At the CHGNet 0.3.0 (machine-learned potential) level, layered LiNbO2 ([0001] axis strained uniaxially by -1.2%) shows an energy relative to the unstrained cell of 0.409 meV/atom and a uniaxial stress, positive in tension of -1.091 GPa.

According to LAK, ordered Mg0.5Zn0.5O [P3m1] ((0001) biaxial strain, ε = +1%) has an energy relative to the unstrained cell of 1.698 meV/atom and a mean in-plane stress, positive in tension of 2.321 GPa.

At the GFN1-xTB (tight binding) level, Ti5NbC3N3 [P3m1] (-3% uniaxial strain along [1-100]) shows an energy relative to the unstrained cell of 9.250 meV/atom and a uniaxial stress, positive in tension of -10.99 GPa.

According to MACE-MPA-0 (machine-learned potential), marcasite-type FeSe2 ([001] axis strained uniaxially by -1.5%) has an energy relative to the unstrained cell of 1.319 meV/atom and a uniaxial stress, positive in tension of -1.683 GPa.

According to PET-OMat-S (machine-learned potential), HfNb2CN2 [P3m1] ((11-20) biaxial strain, ε = -2%) has an energy relative to the unstrained cell of 13.39 meV/atom and a mean in-plane stress, positive in tension of -9.528 GPa.

According to PET-MAD-S 1.6 (machine-learned potential), InGaN2 [P3m1] (-0.75% uniaxial strain along [1-100]) has an energy relative to the unstrained cell of 0.528 meV/atom and a uniaxial stress, positive in tension of -1.589 GPa.

At the DFT (PBEsol) level, Al3PAsSb [P3m1] (-3% biaxial strain in the (0001) plane) shows an energy relative to the unstrained cell of 20.53 meV/atom and a mean in-plane stress, positive in tension of -4.497 GPa.

According to PET-OMat-S+D3(BJ) (machine-learned potential), Ta2O5 [Pmm2] ((001)-plane biaxial strain: +3.6%, cell clamped out of plane) has an energy relative to the unstrained cell of 45.31 meV/atom and a mean in-plane stress, positive in tension of 15.14 GPa.

According to PET-MAD-S 1.6 (machine-learned potential), K2Sb2Al2O7 [P-3m1] (under +1.2% shear between [1-100] and [0001]) has an energy relative to the unstrained cell of 0.066 meV/atom and a shear stress of 0.114 GPa.

At the PET-OMat-S (machine-learned potential) level, Mn2CoNi [Pmmm] ((001) biaxial strain, ε = -0.5%) shows an energy relative to the unstrained cell of 0.769 meV/atom and a mean in-plane stress, positive in tension of -2.362 GPa.

At the SevenNet-0 (machine-learned potential) level, TiIrSi [Pnma] ([010] axis strained uniaxially by +1.2%) shows an energy relative to the unstrained cell of 0.420 meV/atom and a uniaxial stress, positive in tension of 0.731 GPa.

At the SevenNet-l3i5 (machine-learned potential) level, InGaZnO4 [R3m] ([11-20] axis strained uniaxially by -0.5%) shows an energy relative to the unstrained cell of 0.135 meV/atom and a uniaxial stress, positive in tension of -0.710 GPa.

At the SevenNet-0 (machine-learned potential) level, Mo3Al8 [C2/m] (-2% uniaxial strain along [010]) (remark: doubtful: it relaxed to a cell whose proportions differ from the given one's by over 8%) shows an energy relative to the unstrained cell of 0.574 meV/atom and a uniaxial stress, positive in tension of -0.648 GPa.

At the PET-OMAD-S (machine-learned potential) level, TaNbAl10 [P312] (+1.5% biaxial strain in the (0001) plane) shows an energy relative to the unstrained cell of 4.350 meV/atom and a mean in-plane stress, positive in tension of 2.602 GPa.

According to DFT (PBE), an ultrathin sheet of WMoSe3Te (-1.5% uniaxial strain along the shortest lattice vector) has an energy relative to the unstrained cell of 2.491 meV/atom and a uniaxial stress, positive in tension of -1.637 N/m.

According to PET-MAD-S 1.6 (machine-learned potential), HfNbO4 [P-4m2] ((001) biaxial strain, ε = +2%) has an energy relative to the unstrained cell of 15.46 meV/atom and a mean in-plane stress, positive in tension of 11.30 GPa.

At the DFT (PBEsol) level, ordered Ge0.5Si0.5O2 [I41md] (+2.25% strain along the [001] axis, no transverse cell relaxation) (remark: doubtful) shows an energy relative to the unstrained cell of 7.685 meV/atom.

At the MACE-MPA-0 (machine-learned potential) level, TiTaC2 [Pmmn] ([100] axis strained uniaxially by +1.6%) shows an energy relative to the unstrained cell of 4.164 meV/atom and a uniaxial stress, positive in tension of 7.777 GPa.

According to PET-MAD-S 1.6+D3(BJ) (machine-learned potential), 8H-SiC ([1-100] axis strained uniaxially by -0.8%) has an energy relative to the unstrained cell of 0.817 meV/atom and a uniaxial stress, positive in tension of -3.334 GPa.

At the CHGNet 0.3.0 (machine-learned potential) level, WC-type TaN ((0001)-plane biaxial strain: +1%, cell clamped out of plane) shows an energy relative to the unstrained cell of 3.690 meV/atom and a mean in-plane stress, positive in tension of 5.224 GPa.

At the EAM (force field) level, L10 NiFe ((100) biaxial strain, ε = -1.5%) shows an energy relative to the unstrained cell of 4.754 meV/atom and a mean in-plane stress, positive in tension of -4.581 GPa.

According to PET-OMat-S (machine-learned potential), an ultrathin sheet of C (+3% equibiaxial in-plane strain) has an energy relative to the unstrained cell of 56.27 meV/atom and a mean in-plane stress, positive in tension of 10.60 N/m.

According to MACE-MPA-0 (machine-learned potential), Y4MgZnS8 [F-43m] ([111] axis strained uniaxially by -0.75%) has an energy relative to the unstrained cell of 0.312 meV/atom and a uniaxial stress, positive in tension of -0.541 GPa.

According to GFN1-xTB (tight binding), SnSi2Ge3 [Imm2] (-3% strain along the [010] axis, no transverse cell relaxation) has an energy relative to the unstrained cell of 9.228 meV/atom and a uniaxial stress, positive in tension of -4.135 GPa.

At the PET-MAD-S 1.6 (machine-learned potential) level, Ag5CuSn2 [Pm] ((001) biaxial strain, ε = +0.8%) shows an energy relative to the unstrained cell of 0.578 meV/atom and a mean in-plane stress, positive in tension of 0.649 GPa.

At the PET-OMat-S (machine-learned potential) level, LaBiAl2O6 [I-42m] ([100] axis strained uniaxially by -0.75%) shows an energy relative to the unstrained cell of 0.523 meV/atom and a uniaxial stress, positive in tension of -2.063 GPa.

According to DFT (PBEsol), GeSc2Se2Te2 [I-4m2] ((001) biaxial strain, ε = -1.6%) has an energy relative to the unstrained cell of 7.636 meV/atom and a mean in-plane stress, positive in tension of -2.890 GPa.

At the Stillinger-Weber (force field) level, ordered Cd0.875Hg0.125S [Cm] ((010) biaxial strain, ε = -2%) shows an energy relative to the unstrained cell of 8.308 meV/atom and a mean in-plane stress, positive in tension of -2.716 GPa.

According to PET-OMat-S (machine-learned potential), CrFeAl2Ge2 [P-4m2] (+2% biaxial strain in the (100) plane) has an energy relative to the unstrained cell of 8.563 meV/atom and a mean in-plane stress, positive in tension of 4.301 GPa.

According to SevenNet-0 (machine-learned potential), TaCoW2 [F-43m] ((001) biaxial strain, ε = +2%) (remark: not the ground state) has an energy relative to the unstrained cell of 5.476 meV/atom and a mean in-plane stress, positive in tension of 2.824 GPa.

At the PET-MAD-S 1.6+D3(BJ) (machine-learned potential) level, ordered InP0.8As0.2 [I-4m2] ((001) biaxial strain, ε = -1.5%) shows an energy relative to the unstrained cell of 2.894 meV/atom and a mean in-plane stress, positive in tension of -1.215 GPa.

According to DFT (PBEsol), LiAg7O4 [C2/m] ((100) biaxial strain, ε = -1.5%) has an energy relative to the unstrained cell of 0.486 meV/atom and a mean in-plane stress, positive in tension of -0.299 GPa.